DFT results

compound, space group, case, method, remark, result
L12 FeNi3, Pm-3m, dilute Ir solute, r2SCAN, it replaces Ni, dissolution enthalpy under solute-saturated conditions 0.07 eV; ΔV 5.3 Å³ per solute atom; magnetic moment of the solute atom 0.6 Bohr magnetons
tetragonal CePd2Si2, I4/mmm, dilute B-on-Si substitution (B_Si), r2SCAN, -, dissolution enthalpy under solute-saturated conditions 1.32 eV; ΔV -9.8 Å³ per solute atom
rhombohedral Ca2RhCu3, R-3m, dilute Al solute, r2SCAN, it replaces Cu, dissolution enthalpy under solute-saturated conditions 0.63 eV; ΔV 5.7 Å³ per solute atom
LaB2C2, P4/mbm, dilute Ag solute, r2SCAN, it replaces La, dissolution enthalpy under solute-saturated conditions 2.74 eV; ΔV -2.5 Å³ per solute atom
NiPdSi2, P21/m, dilute P solute, r2SCAN, it replaces Si, dissolution enthalpy under solute-saturated conditions 0.47 eV; ΔV 0.4 Å³ per solute atom
C49 TiSi2, Cmcm, dilute Mo solute, r2SCAN, it replaces Ti, dissolution enthalpy under solute-saturated conditions 1.11 eV; ΔV -1.3 Å³ per solute atom
rhombohedral Ti5Si, R32, dilute Sb solute, r2SCAN, it replaces Si, dissolution enthalpy under solute-saturated conditions 0.11 eV; ΔV 9.4 Å³ per solute atom
η-AuSn4, Ccce, dilute Al solute, r2SCAN, it replaces Sn, dissolution enthalpy under solute-saturated conditions 0.57 eV; ΔV -8.9 Å³ per solute atom